Calculated properties

SiH2I2 adsorbed on Si-terminated NiSi2(111) precovered with 1.7 PF3 per nm², 1.15 nm² cell | r2SCAN+rVV10//rev-vdW-DF2 (remark: the same calculation in rev-vdW-DF2 missed its lab check on clean surfaces; an adsorbed state may be short-lived) | adsorption energy (negative if bound): -0.58 eV | change in adsorption energy from the clean surface (positive if weaker): -0.04 eV
amorphous InGaO_x (In/Ga = 1/2), O atom (bonded to 1 In and 2 Ga; 3.37 Å from the defect) at an O vacancy holding one H (charge +1; as H on metal; the missing O was bonded to 1 In and 2 Ga; nearest metals Ga at 1.9 Å, In at 2.2 Å, Ga at 2.3 Å, Ga at 3.1 Å and Ga at 3.7 Å) | r2SCAN (remark: not checked against measurements; a learned potential made the glass; without the cell's charged background, about 0.2 eV higher per unit of positive charge; with the core hole its sign may differ) | initial-state O 1s binding-energy shift (relative to its element's mean in the defect-free film): 0.56 eV | initial-state O 1s binding-energy shift (relative to the same atom without the defect): 0.10 eV
Ge dangling bond with three Ge back-bonds in the near-interface region of Ge(001) covered by GeO2, 1.5 Å into the Ge from interface 2, total charge -1, reaction: Ge-H → H in one of that atom's back bonds | r2SCAN + harmonic transition-state theory (remark: one path at one site in one model; only H's modes are counted; no tunnelling; not checked against measurements) | kinetic isotope effect on the reverse rate, hydrogen over deuterium (at 125 °C): 1.2 | kinetic isotope effect on the reverse rate, hydrogen over deuterium (at 400 °C): 1.3
α-cristobalite SiO2(101) with single silanols (one OH per surface Si) at 4.9 per nm², reaction O-V(NMe2)3* → O-V(NMe2)(NMeCH2)* + HNMe2 (hydrogen transfer between ligands; following O-H* + V(NMe2)4 → O-V(NMe2)3* + HNMe2; the grafted V is bonded to one O of the surface), A = 1.63 nm² per surface cell | r2SCAN+rVV10 (remark: not checked against measurements; the reference surface isn't in its lowest form) | desorption energy of the gaseous product: 0.96 eV
O diffusion along the (10-12)[1-210] symmetric tilt grain boundary in hcp Ti | r2SCAN (remark: this method missed its lab check; the host has moments that may be an artifact; not relaxed in its magnetic state) | energy of the interstitial O above the most stable state of O there: 0.00 eV
amorphous GaZnO_x (Ga/Zn = 5/1), Ga atom (with a share of the trapped electrons; neighbours O at 1.86, 1.97 and 1.98 Å; nearest metal Ga at 2.51 Å; 1.26 Å from the defect) at an O vacancy (charge 0; the missing O was bonded to 3 Ga; nearest metals Ga at 1.3 Å, Ga at 1.4 Å, Ga at 3.0 Å, Ga at 3.2 Å and Ga at 3.5 Å) | r2SCAN (remark: such values missed their lab check; a learned potential made the glass; includes a lasting rearrangement of the glass) | quadrupole coupling C_Q of ⁷¹Ga: 30.3 MHz | field-gradient asymmetry η: 0.62
monoclinic HfO2 (P21/c), F on O's site next to Mg on Hf's site, charge 0, spin 1/2, on the O site with 3 Hf at a mean 2.08 Å, about C1 symmetry, nucleus: F with 1 Mg at 2.07 Å and 2 Hf at 2.14 to 2.23 Å, part of the defect, 2.72 Å from the atom with the most spin | r2SCAN on HSE06 geometries (remark: this charge is never the stable one) | net spin on the atom (in its Voronoi cell): 0.002 electrons
sixfold-coordinated site on GaF3(01-12), reaction Ga(OCH3)2* + F* → Ga vacancy + GaF(OCH3)2(g) at a top Ga atom (originally bonded to 6 F), surface area of 2.01 nm² per cell | r2SCAN+rVV10 (remark: not checked against measurements; a state may be metastable) | desorption energy of the etch product: 5.39 eV
SiO2 on the polar faces of 4H-SiC, C atom (bonded to 3 Si at 1.77 to 1.79 Å; 2.4 Å from the defect's centre; 1.0 Å into the 4H-SiC from the interface at the Si face (0001) of 4H-SiC) at a Si vacancy with added 2 H (charge -2; 3.4 Å into the 4H-SiC from the interface at the Si face (0001) of 4H-SiC) in a stack | r2SCAN ΔSCF on HSE06 geometries (remark: atoms' shifts narrowly missed their lab check; one small model of the interface) | core-level C 1s binding-energy shift (relative to the same atom without the defect): -2.69 eV
cubic BAs (F-43m), Be on B's site next to interstitial H, charge 0, Cs symmetry, local vibrational mode: the 4th highest of 5, a bend or wag of H across its bonds to Be and As, in a phonon gap | r2SCAN (remark: its lab check passed, but had no case like this) | isotope shift of the harmonic wavenumber (D in place of the defect's H): -132.6 cm-1 | harmonic H/D wavenumber ratio (D in place of the defect's H): 1.362
CH2* → CH* + H* on Al/Cu-terminated θ-CuAl2(101) | optB88-vdW//rev-vdW-DF2 (remark: the same calculation in rev-vdW-DF2 missed its lab check) | activation barrier from the adsorbed reactant: 1.19 eV
near-interface H interstitial at coherently strained Al0.5Ga0.5N on GaN(0001), 0.1 Å into the Al0.5Ga0.5N from interface 2, the N face, (000-1), of GaN against Al0.5Ga0.5N, bonded to 1 Ga + 1 N at charge +1, bonded to 2 Al + 1 Ga at charge -1 | r2SCAN (remark: one site in one model; the same calculation in HSE06 missed its lab check) | effective correlation energy U (charge 0): -1.66 eV
amorphous oxide with a metal composition of In:Ga:Zn = 5:1:6, O atom (bonded to 1 In, 1 Ga and 1 Zn; 3.14 Å from the defect) at an O vacancy holding two H (charge +2; as one H on metal and a hydroxyl; the missing O was bonded to 2 In and 1 Ga; nearest metals Ga at 1.8 Å, In at 2.3 Å, In at 2.4 Å, Zn at 3.4 Å and Zn at 3.7 Å) | LAK on r2SCAN geometries (remark: such values missed their lab check; a learned potential made the glass) | quadrupole coupling C_Q of ¹⁷O: 3.88 MHz
Se-site-doped 2H-MoSe2 (P63/mmc) with an atomic ratio Br/(Se + Br) of 2.08% (6.7×10²⁰ cm⁻³), periodically doped bulk layered solid, neutral dopants, cell held at the pristine r2SCAN+rVV10 size and shape, no spin-orbit interaction | r2SCAN on r2SCAN+rVV10 geometries (remark: not checked against measurements) | shift of the valence band edge on doping (aligned at the host's cores): -0.023 eV | spectral weight kept by the valence band edge: 99 % | share of the valence band edge on Br: 0.1 % | shift of the conduction band edge on doping (aligned at the host's cores): -0.066 eV | spectral weight kept by the conduction band edge: 90 % | share of the conduction band edge on Br: 1.8 %
rhombohedral perovskite AlLaO3, defect pair of interstitial H and Sr at the La position, charge 0, atom: O with 1 H at 0.99 Å, 2 Al at 1.96 to 2.06 Å, 3 La at 2.56 to 2.96 Å and 1 Sr at 2.87 Å, 1.0 Å from the defect | r2SCAN ΔSCF (remark: such values missed their lab check) | core-level O 1s binding-energy shift (relative to the perfect crystal): 2.35 eV | initial-state part of the O 1s shift (relative to the perfect crystal): 1.78 eV | final-state (screening) part of the O 1s shift (relative to the perfect crystal): 0.57 eV
La-doped antipolar orthorhombic Pbca HfO2 with 6.25% La on the cation sites and 1.56% charge-compensating O vacancies on the O sites, εxx = εyy = -1% referred to the polar phase's (001) plane, this phase's own lowest-energy orientation, one SQS realization, Hf30La2O63 | PBEsol (remark: not checked against measurements) | energy relative to the polar Pca21 film: -13.9 meV per formula unit
ordered Hf0.5Zr0.5O2 (Pc), defect pair of interstitial H and Ti at the Hf position, polar orthorhombic phase, Hf and Zr in alternate (001) planes, charge -2, spin 1/2, about C1 symmetry, nucleus: Hf with 1 H at 1.98 Å and 7 O at 2.06 to 2.49 Å, 3.61 Å from the atom with the most spin | HSE06 (remark: hardly checked against measurements for such a metal; the isotropic part lacks core polarization) | isotropic ¹⁷⁷Hf hyperfine coupling a: 0.34 MHz | axial ¹⁷⁷Hf hyperfine coupling b (A∥ = a + 2b): 0.09 MHz
amorphous InGaO_x (In/Ga = 3/1), O atom (bonded to 2 In and 2 Ga; 2.64 Å from the defect) at an O vacancy (charge +2; the missing O was bonded to 2 In and 2 Ga; nearest metals Ga at 2.2 Å, Ga at 2.3 Å, In at 2.3 Å, In at 2.4 Å and Ga at 3.6 Å) | r2SCAN (remark: not checked against measurements; a learned potential made the glass; without the cell's charged background, about 0.2 eV higher per unit of positive charge; with the core hole its sign may differ) | initial-state O 1s binding-energy shift (relative to its element's mean in the defect-free film): 0.25 eV | initial-state O 1s binding-energy shift (relative to the same atom without the defect): 0.58 eV
Al(CH3CH(CH2)CH3)3F* → Al(CH3CH(CH2)CH3)3* + F* on the Al/Ru-terminated RuAl(110) surface | r2SCAN+rVV10//rev-vdW-DF2 (remark: this method puts whole depositions too far uphill; the slab's lower magnetic state isn't used) | reaction energy (each species adsorbed separately): -0.27 eV
amorphous oxide with a metal composition of In:Ga:Zn = 2:1:3, O atom (neighbours Zn at 1.87 Å (which has 3 O), Zn at 1.98 Å (4 O), Zn at 2.04 Å (4 O), Zn at 2.07 Å (5 O); 2.93 Å from the defect) at an O vacancy (charge +2; the missing O was bonded to 2 Ga and 1 Zn; nearest metals Ga at 1.4 Å, Zn at 2.2 Å, Ga at 2.5 Å, Zn at 2.7 Å and Zn at 2.8 Å), 1 eV smearing, energy calibration from the experimental ZnO peak position | r2SCAN with half a core hole (remark: not checked against measurements; a learned potential made the glass; includes a lasting rearrangement of the glass) | peak cross-section of the O K-edge absorption (1st of 3 peaks): 0.89 Mb | peak cross-section of the O K-edge absorption (2nd of 3 peaks): 1.37 Mb | peak cross-section of the O K-edge absorption (3rd of 3 peaks): 0.59 Mb
amorphous In-Ga-Zn oxide (In:Ga:Zn = 5:1:3), O atom (bonded to 2 In, 1 Ga and 1 Zn; 3.35 Å from the defect) at an O vacancy holding one H (charge -1; as H on metal; the missing O was bonded to 3 In and 1 Zn; nearest metals In at 1.6 Å, In at 2.0 Å, Zn at 2.1 Å, In at 2.7 Å and In at 3.4 Å) | r2SCAN (remark: such values missed their lab check; a learned potential made the glass; it may ionize in a larger cell; metals trap two of the electrons, and in HSE06 such forms are almost never as stable as charge +1) | quadrupole coupling C_Q of ¹⁷O: -3.00 MHz | field-gradient asymmetry η: 0.89
amorphous GaZnO_x (Ga/Zn = 2/1), Ga atom (bonded to 4 O; 3.93 Å from the defect) at an O vacancy holding two H (charge +2; as one H on metal and a hydroxyl; the missing O was bonded to 2 Ga and 2 Zn; nearest metals Ga at 1.9 Å, Zn at 1.9 Å, Ga at 2.4 Å, Zn at 2.5 Å and Zn at 3.3 Å) | r2SCAN (remark: such values missed their lab check; a learned potential made the glass; the sign means little, as η is near 1) | quadrupole coupling C_Q of ⁷¹Ga: -13.9 MHz | field-gradient asymmetry η: 0.92
pre-reaction complex of the gas-phase insertion ReCl5 + SiF2 → Re(SiClF2)Cl4, spin triplet | ωB97X-D3(BJ) | Re-Cl distance (bond that the reaction breaks): 2.34 Å | Re-Cl Mayer bond order (bond that the reaction breaks): 0.86 | Re-Si distance (bond that the reaction forms): 4.15 Å | Re-Si Mayer bond order (bond that the reaction forms): 0.00 | Si-Cl distance (bond that the reaction forms): 2.84 Å | Si-Cl Mayer bond order (bond that the reaction forms): 0.20
C (Fd-3m), Cr on C's site, in its lowest form at each charge | DD-r2SCAN | lowest principal value of the elastic dipole (positive if it expands the crystal) (charge -1, Fermi level at the valence band top): 27.7 eV | middle principal value of the elastic dipole (positive if it expands the crystal) (charge -1, Fermi level at the valence band top): 27.7 eV | highest principal value of the elastic dipole (positive if it expands the crystal) (charge -1, Fermi level at the valence band top): 34.2 eV
the reaction HI* → H* + I* on Ru(0001) precovered with 1.3 dmbd per nm², 1.59 nm² cell, dmbd: 2,3-dimethylbutadiene | RPBE//rev-vdW-DF2 (remark: not checked against measurements) | reaction energy (each species adsorbed separately): -2.28 eV
Zn at an Ru site in a-Ru72B28, averaged over the different sites | r2SCAN (remark: not checked against measurements; a learned potential made the glass; other atoms move most in some hops; some hops end in hardly any well; sites were chosen for an easy hop of the host's atom) | barrier to hop into a neighbouring Ru vacancy: 0.47 eV
the reaction CH3C(O)2CHC(CH3)O* → CH3C(CH)O* + CH3C(O)O* on Pt(111) | rev-vdW-DF2 | C-C distance in the transition state (breaking bond): 1.95 Å | magnitude of the transition state's imaginary frequency (rigid slab): 440 cm-1 | net Bader charge on the adsorbate in the transition state: -0.76 e | zero-point correction to the forward barrier: -0.04 eV
bare Ni(111), ordered monolayer of the amine C10H6F17N (R-NH2 → RNH2*, R = 1H,1H,2H,2H-perfluorodecyl) | r2SCAN+rVV10 on rev-vdW-DF2 geometries (remark: this kind of calculation missed its lab check) | packing density with the lowest energy per molecule (out of 2.4, 2.75 and 3.21): 2.40 molecules/nm²
F-terminated bixbyite In2O3(111) (3.4 F nm⁻²), ligand transfer F* + SiCl3(CH3) → Cl* + SiFCl2(CH3), which hands Cl to a top In atom (originally bonded to 3 O and 3 F), surface area of 1.78 nm² per cell | HSE06-D3(BJ)//r2SCAN+rVV10 (remark: r2SCAN+rVV10 missed its lab check on barriers; the reagent may bind far more strongly at the surface's O) | activation barrier (from the adsorbed state): 0.77 eV | overall barrier (largest rise from any state to a later one, desorption included): 0.77 eV
the reaction Si2H6* → 2 SiH3* on Ni/Si-terminated NiSi(111) precovered with 2.6 PF3 per nm², 1.16 nm² cell | r2SCAN+rVV10//rev-vdW-DF2 (remark: the same calculation in rev-vdW-DF2 missed its lab check on clean surfaces' barriers; the surface itself rearranges; the layer rearranges into a higher form than its reference, and a lower one may exist; it binds differently on the clean surface) | energy of the transition state less that on the clean surface, both relative to the gas: 0.28 eV
Te_S–V_S complex with both defects in the same S plane of free-standing monolayer 2H-WS2 | rev-vdW-DF2 (remark: not checked against measurements) | formation energy when neutral (from solid Te and α-S): 4.23 eV
gaseous SnMe3(CF3), name: trimethyl(trifluoromethyl)tin | binary-encounter-Bethe (BEB) theory on G0W0 levels//ωB97X-D3(BJ) (remark: not checked against measurements) | total electron-impact ionization cross section at 100 eV: 17.7 Å² | total electron-impact ionization cross section at 200 eV: 14.6 Å² | total electron-impact ionization cross section at 500 eV: 8.89 Å² | total electron-impact ionization cross section at 1000 eV: 5.47 Å²